With LAK on r2SCAN geometries, we obtain for an In atom (with a share of the trapped electrons; neighbours O at 2.12, 2.15 and 2.16 Å; nearest metal Zn at 3.12 Å; 3.01 Å from the defect) at interstitial H (charge -1; as a hydroxyl; nearest metals Zn at 2.6 Å, In at 2.7 Å, In at 2.8 Å, Zn at 2.9 Å and Zn at 2.9 Å) in non-crystalline In-Zn oxide of metal composition In:Zn = 1:3 (remark: such values missed their lab check, which had only other elements; a learned potential made the glass; it may ionize in a larger cell; metals trap two of the electrons, and in HSE06 such forms are almost never as stable as charge +1) a C_Q (e²qQ/h) of ¹¹⁵In of 221 MHz and an asymmetry parameter of the nuclear quadrupole interaction of 0.67.

Calculations on Si-site Tc (Tc_Si) in 4H-SiC (P6_3mc, hexagonal) (quasi-cubic Si site, spin moment 2 μB in charge state +1 and 1 μB in charge state 0) with r2SCAN + one-dimensional multiphonon theory with HSE06 coupling (remark: other routes probably dominate; such values missed their lab check badly, and real capture can be far faster) yield a direct NMP hole capture cross section, 300 K, charge state 0 of 2.9e-23 cm².

Calculations on an In atom (bonded to 6 O at 2.09 to 2.36 Å) in amorphous InGaZnO_x (In/Ga/Zn molar ratio 3/1/1) (pristine, quenched model 4) with DFT-r2SCAN (remark: such values missed their lab check, which had only other elements; a learned potential made the glass) yield a C_Q (e²qQ/h) of ¹¹⁵In of -258 MHz and an asymmetry parameter of the nuclear quadrupole interaction of 0.81.

With r2SCAN+rVV10 on rev-vdW-DF2 geometries, we obtain for one Na atom on free-standing monolayer 1H-TaS2 with one S vacancy in the upper face (remark: this method missed its lab check; noisy, as this method makes the sheet falsely magnetic) a transition-state energy relative to the isolated atom, for passage through the sheet of 2.06 eV and an ETS for penetration vs. adatom on the pristine sheet of 5.15 eV.

Calculations on an O atom (bonded to 2 In and 1 Ga; to 3 In and 1 Ga without the defect; 2.19 Å from the defect) at interstitial H (charge -1; as a hydroxyl; nearest metals Ga at 2.4 Å, In at 2.6 Å, In at 2.6 Å, Ga at 2.8 Å and In at 2.9 Å) in non-crystalline In-Ga oxide of metal composition In:Ga = 2:1 with LAK on r2SCAN geometries (remark: such values missed their lab check; a learned potential made the glass; metals trap two of the electrons, and in HSE06 such forms are almost never as stable as charge +1) yield a C_Q(¹⁷O) of 4.02 MHz.

With DFT-r2SCAN, we obtain for Mo at the coincidence-site interface formed by Ru(0001) and WC-structure TaN(0001) with Ta termination (1.01 nm² of interface per solute atom, surface cell ratio 16:13, relative rotation 13.9°, residual TaN strain 2.2% / 2.2%) (remark: not checked against measurements; an idealized interface, with no sites tried inside the TaN) an energy change on moving the solute from a substitutional site in bulk Ru to the most stable segregation site of -0.12 eV.

With r2SCAN+rVV10//rev-vdW-DF2, we obtain for the reaction MoI2* → MoI* + I* on Mo(111) (remark: this method puts whole depositions too far uphill) a ΔEr (each adsorbed species calculated separately) of -0.02 eV.

Calculations on the isolated neutral Mo–Ru diatomic system (lowest-energy electronic solution found, classical scattering integral over the repulsive part of the pair potential, energy as ECM) with scalar-relativistic PBE0 (remark: not checked against measurements) yield a MTCS at 100 eV of 4.38 Å², a MTCS at 300 eV of 2.97 Å², a MTCS at 1000 eV of 1.76 Å² and a MTCS at 3000 eV of 0.942 Å².